Task: estimate the r²SCAN result for CeNiGa [P6̄2m, no. 189].
Answer: density ρ 8.29 g/cc, ΔE vs. competing phases -44 meV atom⁻¹, crystal binding energy relative to isolated atoms 4.42 eV/atom and DOS at E_F 0.64 per eV per atom

Q: What does r²SCAN give for ThCoIn₅ [P4/mmm, no. 123]?
A: The density ρ is 8.82 g/cc, the ΔE vs. competing phases is 12 meV atom⁻¹, the crystal binding energy relative to isolated atoms is 3.49 eV/atom and the DOS at E_F is 0.57 per eV per atom.

Q: What does r²SCAN give for ScPtGa [Pnma]?
A: The density ρ is 9.94 g/cc, the ΔE vs. competing phases is -82 meV atom⁻¹, the crystal binding energy relative to isolated atoms is 5.33 eV/atom and the DOS at E_F is 0.43 per eV per atom.

Q: What does r²SCAN give for Sc₃HgO [Pm3̄m, no. 221]?
A: The density ρ is 6.87 g/cc, the ΔE vs. competing phases is -81 meV atom⁻¹, the crystal binding energy relative to isolated atoms is 4.71 eV/atom and the DOS at E_F is 0.44 per eV per atom.